First-principles data

otherwise H-covered Si(001)-2×1, reaction AsH2C(CH3)3(g) → AsHC(CH3)3* + H* (dissociative adsorption) at the two atoms of one dimer (bare Si and bare Si), 2.36 nm² cell; transition-state theory on RPBE//r2SCAN+rVV10 (remark: r2SCAN+rVV10 missed its lab check on barriers); log10(k/s⁻¹) from the adsorbed state at 400 °C: 10.8; log10(k/s⁻¹) from the adsorbed state at 600 °C: 11.3; log10(k/s⁻¹) from the adsorbed state at 800 °C: 11.6
thermal atomic layer deposition of CoSi from Co(CO)3(NO) followed by SiH2I2 on the mixed Co/Si-terminated CoSi(100) surface, doses: 10 Pa for 2 s then 100 Pa for 10 s, with 5 s purges; a mean-field microkinetic model on RPBE//rev-vdW-DF2 (worse than guessing on published processes) (remark: this model missed its lab check; growth from the precursor alone may be false; the model has no sink for the precursor's carbon, so any that stays limits growth; some by-products' volatility is assumed; saturation is unsure, as dense layers rebuild the surface; no growth of CoSi, with solid Si3N4 favoured; that may be false, as this functional puts deposition too far uphill; not yet steady); net growth per cycle (GPC) of Co at 100 °C: 0.034 atoms/nm²; net growth per cycle (GPC) of Si at 100 °C: 0.068 atoms/nm²
InGaZnO4 (P2/m), nearest-neighbor Sn_Ga–V_Zn pair, Ga and Zn ordered in rows, charge 0, spin 1/2, about C1 symmetry, nucleus: In with 6 O at 2.13 to 2.22 Å, 2.22 Å from the atom with the most spin, the lower in isotropic coupling's size of 2 such; r2SCAN on HSE06 geometries (remark: this charge is never the stable one; the isotropic part lacks core polarization); A_iso(¹¹⁵In): -170 MHz; anisotropic ¹¹⁵In hyperfine interaction constant b (A∥ = a + 2b): 1.18 MHz
gaseous RuBr(CO)4⁺, singlet, cation of: bromotetracarbonylruthenium; ωB97X-D3(BJ); zero-point energy EZP: 0.967 eV
the gas-phase reaction SiMe3(OtBu) → SiMe3(OH) + Me2C=CH2; transition-state theory on r2SCAN-D4//PBE0-D3(BJ) (remark: not checked against measurements); log10 of the high-pressure-limit rate constant in s⁻¹ at 200 °C: -10.0; log10 of the high-pressure-limit rate constant in s⁻¹ at 300 °C: -5.8; log10 of the high-pressure-limit rate constant in s⁻¹ at 400 °C: -2.8
a-In–Ga–Zn–O with cation ratio In:Ga:Zn = 2:1:1, O atom (bonded to 4 In; 2.70 Å from the defect) at an O vacancy (charge +2; the missing O was bonded to 3 In and 1 Zn; nearest metals Zn at 2.1 Å, In at 2.2 Å, In at 2.8 Å, In at 2.9 Å and Ga at 3.1 Å); r2SCAN (remark: such values missed their lab check; a learned potential made the glass; includes a lasting rearrangement of the glass); ¹⁷O quadrupole coupling constant (C_Q): 3.29 MHz; electric field gradient asymmetry parameter: 0.51
freestanding HfO2 membrane with (011) faces and 8 cation layers, derived from the monoclinic P21/c polymorph, under -3% biaxial strain, clean surfaces; r2SCAN+rVV10 (remark: not checked against measurements; the k-mesh can miss a band edge); IP (average of both sides): 7.32 eV; electron affinity E_vac − EC (avg. of both sides): 2.69 eV; calculated band-gap energy (counting any surface states): 4.6 eV
SiH3CH3* dissociation to CH3* + SiH3* over the Ru/Si-terminated CsCl-type RuSi(110) slab; RPBE//rev-vdW-DF2 (remark: it probably has a faster way to split); forward barrier Ea,fwd, referenced to the adsorbed reactant: 1.49 eV; transition-state energy relative to the gas-phase reactant: 0.60 eV